| crystal | case | method | remark | result |
|---|---|---|---|---|
| aqueous cleavage of the Si-O bond of Si(OH)3-OAs(OH)2 (a cluster model of arsenic-doped oxide) by F⁻ with NH4⁺ | 3 extra explicit H2O, [preassociated etchant] = 1 M, associative mechanism | ωB97M-V/SMD//B3LYP-D4 | this method missed its lab check | ΔG of the reactant complex vs. separated reactants (25 °C) 4.5 kJ mol⁻¹; ΔG of TS1 for Si-F bond formation at 25 °C with respect to the separate reactants 34.9 kJ mol⁻¹; Gibbs energy of the addition intermediate at 25 °C measured from the isolated reactants 22.8 kJ mol⁻¹; ΔG‡(TS2) with respect to the separated reactants for Si–O bond scission at 25 °C 46.5 kJ mol⁻¹; G(product complex) − G(separated reactants) at 25 °C 28.9 kJ mol⁻¹ |
| aqueous SiF3-NHBH2 + HF + H3O⁺ reaction (Si–N cleavage, SiBN cluster model) | 3 extra explicit H2O, [preassociated etchant] = 1 M, associative mechanism | ωB97M-V/C-PCM//B3LYP-D4 | this method missed its lab check | ΔG of the reactant complex vs. separated reactants (25 °C) 40.4 kJ mol⁻¹; Gibbs free energy difference ΔG at 25 °C of transition state 1 (Si-F formation accompanied by H transfer) with respect to the sum of the isolated reactants 64.5 kJ mol⁻¹; free energy of intermediate 1 (adduct) at 25 °C with respect to the separated reactants 66.5 kJ mol⁻¹; ΔG(separated reactants → TS2) at 25 °C (H transfer) 75.8 kJ mol⁻¹; G_rel of intermediate 2 (adduct, 25 °C, reference: reactants at infinite separation) 19.7 kJ mol⁻¹; G(product complex) − G(separated reactants) at 25 °C -11.2 kJ mol⁻¹ |
| aqueous cleavage of the Si-H bond of SiH3-H by HF2⁻ with NH4⁺ | 3 extra explicit H2O, [preassociated etchant] = 1 M, associative mechanism | ωB97M-V/C-PCM//B3LYP-D4 | this method missed its lab check | ΔG of the reactant complex vs. separated reactants (25 °C) 28.6 kJ mol⁻¹; free energy of activation from the separated reactants to the first transition state at 25 °C (Si–F bond formation with 2 hydrogen transfers) 76.2 kJ mol⁻¹; Gibbs energy of the addition intermediate at 25 °C measured from the isolated reactants 66.9 kJ mol⁻¹; Gibbs free energy of TS2 (Si–H bond cleavage with H transfer) relative to the separated reactants at 25 °C 72.8 kJ mol⁻¹; G(product complex) − G(separated reactants) at 25 °C -57.9 kJ mol⁻¹ |
| aqueous cleavage of the Si-O bond of Si(CH3)2-O in the ring Si(CH3)2O(SiH2O) (a cluster model of a low-k organosilicate) by water | extra explicit H2O: 3, medium: pure water, mechanism: associative | r2SCAN-D4/SMD//B3LYP-D4 | this method missed its lab check | ΔG of the reactant complex vs. separated reactants (25 °C) 23.8 kJ mol⁻¹; ΔG of TS1 for Si-O bond formation at 25 °C with respect to the separate reactants 31.0 kJ mol⁻¹; Gibbs energy of the addition intermediate at 25 °C measured from the isolated reactants 24.8 kJ mol⁻¹; ΔG‡(TS2) with respect to the separated reactants for Si–O bond scission at 25 °C 45.9 kJ mol⁻¹; G(product complex) − G(separated reactants) at 25 °C -86.5 kJ mol⁻¹ |
| the aqueous cleavage of the Si-C bond of SiF3-CH2Si(OH)3 (a cluster model of SiC or SiCO) by HF | 3 further explicit waters, etchant at 1 mol/L, associative path | ωB97M-V/SMD//B3LYP-D4 | this method missed its lab check | ΔG of the reactant complex vs. separated reactants (25 °C) 21.9 kJ mol⁻¹; Gibbs free energy difference ΔG at 25 °C of transition state 1 (Si-F formation accompanied by H transfer) with respect to the sum of the isolated reactants 32.8 kJ mol⁻¹; Gibbs energy of the addition intermediate at 25 °C measured from the isolated reactants 13.4 kJ mol⁻¹; second-transition-state Gibbs free energy relative to the reactant asymptote, Si-O forms, Si-C breaks and H transfer, 25 °C 134.4 kJ mol⁻¹; G(product complex) − G(separated reactants) at 25 °C -76.9 kJ mol⁻¹ |
| HF2⁻-mediated Si–Si scission of Si(OH)3-Si(SiH3)2GeH3 (a cluster representing SiGe) in aqueous medium | 3 extra explicit H2O, [etchant] = 1 M, associative pathway | PBE0-D3(BJ)/SMD//B3LYP-D4 | this method missed its lab check | ΔG of the reactant complex vs. separated reactants (25 °C) 1.2 kJ mol⁻¹; Gibbs free energy difference ΔG at 25 °C of transition state 1 (Si-F formation accompanied by H transfer) with respect to the sum of the isolated reactants 44.3 kJ mol⁻¹; free energy of intermediate 1 (adduct) at 25 °C with respect to the separated reactants 28.9 kJ mol⁻¹; Gibbs free energy of TS2 (Si–Si bond cleavage) relative to the separated reactants at 25 °C 31.8 kJ mol⁻¹; relative Gibbs energy ΔG of INT2 (bond cleaved, incoming group bound to the central atom, 25 °C, separated reactants as zero) 4.0 kJ mol⁻¹; Gibbs free energy of TS3 (H transfer) relative to the separated reactants at 25 °C 13.9 kJ mol⁻¹ |
| the aqueous cleavage of the Ge-Se bond of GeH2(OH)-SeGeH3 (a cluster model of GeSe) by acid hydrolysis with H3O⁺ | 3 further explicit waters, etchant at 1 mol/L, associative path | LC-ωPBE-D3(BJ)/SMD//B3LYP-D4 | this method missed its lab check; probably too high, as the hydronium must stay beside the bond | ΔG of the reactant complex vs. separated reactants (25 °C) 25.8 kJ mol⁻¹; first-TS Gibbs energy measured from the separated reactants, 4 H transfers, 25 °C 100.3 kJ mol⁻¹; free energy of INT1 (bond still intact) relative to isolated reactants at 25 °C 94.2 kJ mol⁻¹; G_rel of intermediate 2 (adduct, 25 °C, reference: reactants at infinite separation) 77.7 kJ mol⁻¹; G(product complex) − G(separated reactants) at 25 °C 53.6 kJ mol⁻¹ |
| cleavage of the Si–O bond in the Zr silicate model cluster SiF3-OZr(OH)3 by aqueous HF in the presence of H3O⁺ | 3 extra explicit H2O, [preassociated etchant] = 1 M, associative mechanism | LC-ωPBE-D3(BJ)/SMD//B3LYP-D4 | this method missed its lab check; includes the metal's uptake of water; the metal may hold too few waters; forms with a further bridge, which can be much lower, were left out | ΔG of the reactant complex vs. separated reactants (25 °C) -61.6 kJ mol⁻¹; Gibbs free energy difference ΔG at 25 °C of transition state 1 (Si-F formation accompanied by H transfer) with respect to the sum of the isolated reactants -47.7 kJ mol⁻¹; free energy of intermediate 1 (adduct) at 25 °C with respect to the separated reactants -79.1 kJ mol⁻¹; ΔG(separated reactants → TS2) at 25 °C (H transfer) -49.7 kJ mol⁻¹; G_rel of intermediate 2 (adduct, 25 °C, reference: reactants at infinite separation) -60.8 kJ mol⁻¹; free-energy change at 25 °C on going from the isolated reactants to the third transition state (formation of the Si-O bond) -48.2 kJ mol⁻¹ |
| aqueous cleavage of the Ge-S bond of Ge(OH)3-SGeH3 (a cluster model of sulfur-passivated germanium) by HF | 3 extra explicit H2O, [etchant] = 1 M, associative pathway | LC-ωPBE-D3(BJ)/SMD//B3LYP-D4 | this method missed its lab check | ΔG of the reactant complex vs. separated reactants (25 °C) 20.1 kJ mol⁻¹; Gibbs free energy difference ΔG at 25 °C of transition state 1 (Ge-F formation accompanied by H transfer) with respect to the sum of the isolated reactants 48.6 kJ mol⁻¹; free energy of intermediate 1 (adduct) at 25 °C with respect to the separated reactants 33.2 kJ mol⁻¹; ΔG(separated reactants → TS2) at 25 °C (H transfer) 70.2 kJ mol⁻¹; G_rel of intermediate 2 (adduct, 25 °C, reference: reactants at infinite separation) 61.4 kJ mol⁻¹ |
| cleavage of the Y–O bond by HCl in water for the Y(OH)F(H2O)-OY(OH)2(H2O) cluster model of Y2O3 | pathway with the new ligand coordinating to the metal first, 3 additional explicit waters, preformed etchant complex at 1 mol/L | ωB97M-V/SMD//B3LYP-D4 | this method missed its lab check; includes the metal's uptake of water; the metal may hold too few waters; forms with a further bridge, which can be much lower, were left out | ΔG of the reactant complex vs. separated reactants (25 °C) -146.4 kJ mol⁻¹; ΔG of TS1 for Y-Cl bond formation at 25 °C with respect to the separate reactants -126.2 kJ mol⁻¹; ΔG‡(TS2) with respect to the separated reactants for Y–O bond scission at 25 °C -101.6 kJ mol⁻¹; G(product complex) − G(separated reactants) at 25 °C -118.2 kJ mol⁻¹ |
| aqueous cleavage of the Si-O bond of Si-OH at a bridgehead of the cage Si(OSiH2O)3SiH (a cluster model of SiO2) by water | extra explicit H2O: 3, medium: pure water, mechanism: associative | PBE0-D3(BJ)/SMD//B3LYP-D4 | this method missed its lab check | ΔG of the reactant complex vs. separated reactants (25 °C) 13.8 kJ mol⁻¹; free energy of intermediate 1 (adduct) at 25 °C with respect to the separated reactants 52.3 kJ mol⁻¹; G_rel of intermediate 2 (adduct, 25 °C, reference: reactants at infinite separation) 81.5 kJ mol⁻¹; ΔG(INT3, adduct) vs. separated reactants at 25 °C 49.2 kJ mol⁻¹; Gibbs free energy of the fourth transition state (Si-O bond cleavage) relative to the separated reactants at 25 °C 53.6 kJ mol⁻¹; G(product complex) − G(separated reactants) at 25 °C 14.0 kJ mol⁻¹ |
| F⁻-mediated oxidation of the Si-Si linkage of cluster SiF3-SiH3 (silicon model) by H2O2 in H2O | microsolvated by 3 additional waters, 1 M etchant with its components preassociated, oxidation via a stepwise route | ωB97M-V/SMD//B3LYP-D4 | this method missed its lab check | ΔG of the reactant complex vs. separated reactants (25 °C) 21.6 kJ mol⁻¹; free energy of intermediate 1 (adduct) at 25 °C with respect to the separated reactants -31.5 kJ mol⁻¹; G_rel of intermediate 2 (adduct, 25 °C, reference: reactants at infinite separation) 15.5 kJ mol⁻¹; Gibbs energy of the third transition state relative to the separated reactants (Si-O forming, Si-Si breaking, O-O breaking and H transfer, 25 °C) 30.9 kJ mol⁻¹; G(product complex) − G(separated reactants) at 25 °C -577.4 kJ mol⁻¹ |
| aqueous cleavage of the Si-Sb bond of Si(OH)3-SbH2 (a cluster model of antimony-doped silicon) by HF | 3 extra explicit H2O, [etchant] = 1 M, associative pathway | PBE0-D3(BJ)/SMD//B3LYP-D4 | this method missed its lab check | ΔG of the reactant complex vs. separated reactants (25 °C) 16.1 kJ mol⁻¹; free energy of activation from the separated reactants to the first transition state at 25 °C (Si–F bond formation with 2 hydrogen transfers) 54.1 kJ mol⁻¹; free energy of intermediate 1 (adduct) at 25 °C with respect to the separated reactants 38.6 kJ mol⁻¹; ΔG‡(TS2) with respect to the separated reactants for Si–Sb bond scission at 25 °C 47.6 kJ mol⁻¹; relative Gibbs energy ΔG of INT2 (bond cleaved, incoming group bound to the central atom, 25 °C, separated reactants as zero) 16.0 kJ mol⁻¹; Gibbs free energy of TS3 (H transfer) relative to the separated reactants at 25 °C 17.1 kJ mol⁻¹ |
| oxidation of Si(OH)-H at its Si-H bond, on an edge of an H-capped ten-atom cage cluster of silicon mimicking the (100) face, by H2O2 with NH3 in aqueous solution | microsolvated by 3 additional waters, 1 M etchant with its components preassociated, oxidation via a stepwise route | ωB97M-V/SMD//B3LYP-D4 | this method missed its lab check | ΔG of the reactant complex vs. separated reactants (25 °C) 18.1 kJ mol⁻¹; Gibbs free energy difference ΔG at 25 °C of transition state 1 (Si-O formation accompanied by H transfer) with respect to the sum of the isolated reactants 39.1 kJ mol⁻¹; Gibbs energy of the addition intermediate at 25 °C measured from the isolated reactants 27.1 kJ mol⁻¹; G(product complex) − G(separated reactants) at 25 °C -419.6 kJ mol⁻¹ |
| the aqueous cleavage of the Ge-H bond of GeH2(SiH3)-H (a cluster model of SiGe) by NH2O⁻ | 3 further explicit waters, etchant at 1 mol/L, associative path | PBE0-D3(BJ)/SMD//B3LYP-D4 | this method missed its lab check | ΔG of the reactant complex vs. separated reactants (25 °C) 30.1 kJ mol⁻¹; Gibbs energy of the addition intermediate at 25 °C measured from the isolated reactants 80.7 kJ mol⁻¹; Gibbs free energy of TS2 (Ge–H bond cleavage with H transfer) relative to the separated reactants at 25 °C 119.2 kJ mol⁻¹; G(product complex) − G(separated reactants) at 25 °C 32.4 kJ mol⁻¹ |
| the aqueous cleavage of the Si-O bond of Si(OH)F2-OH by HF2⁻ with NH4⁺ | 3 further explicit waters, etchant at 1 mol/L, its parts already together, associative path | LC-ωPBE-D3(BJ)/SMD//B3LYP-D4 | this method missed its lab check | ΔG of the reactant complex vs. separated reactants (25 °C) 11.8 kJ mol⁻¹; Gibbs free energy difference ΔG at 25 °C of transition state 1 (Si-F formation accompanied by H transfer) with respect to the sum of the isolated reactants 33.1 kJ mol⁻¹; free energy of intermediate 1 (adduct) at 25 °C with respect to the separated reactants -6.6 kJ mol⁻¹; G_rel of intermediate 2 (adduct, 25 °C, reference: reactants at infinite separation) 8.8 kJ mol⁻¹; ΔG(TS3, Si–O cleavage) vs. separated reactants at 25 °C 34.6 kJ mol⁻¹; G(product complex) − G(separated reactants) at 25 °C -16.1 kJ mol⁻¹ |